Simulation summary

Crystal	Symmetry	Method	Remark	Excess enthalpy over a mechanical mixture of Fm-3m Co2ZnSn and Fm-3m Co2ZnPb [meV atom⁻¹]
Co6Zn3Sn2Pb	Immm	vdW-DF	doubtful: it includes the strain energy of another functional's geometry	2.013